orthorhombic dicesium disulfide (Cs<sub>2</sub>S<sub>2</sub>) (space group Immm, orthorhombic) by HSE -> calculated smallest direct band-gap energy E<sub>g</sub>,dir 2.95 eV
tetragonal ThCu<sub>2</sub>O<sub>4</sub> (space group I4<sub>1</sub>/a, tetragonal) by r²SCAN -> mass per unit volume 8.44 g/cm3, formation energy with respect to competing phases 75 meV atom⁻¹, cohesive energy (E<sub>coh</sub>) 5.74 eV atom⁻¹